Simulation summary

DD-RSH-CAM predicts that a Co-on-Al substitution (Co_Al) in Al7BN8 in Cm (an ordered alloy, on the 4b site with 4 N neighbours at a mean 1.90 Å) has a nearest-neighbour Co–N distance, charge state +3 of 1.81 Å, a magnitude of the Co displacement from its lattice site for defect charge +3 of 0.17 Å, a nearest-neighbour Co–N distance, charge state +2 of 1.84 Å, a magnitude of the Co displacement from its lattice site for defect charge +2 of 0.18 Å, a nearest-neighbour Co–N distance, charge state 0 of 1.90 Å and a magnitude of the Co displacement from its lattice site for defect charge 0 of 0.03 Å.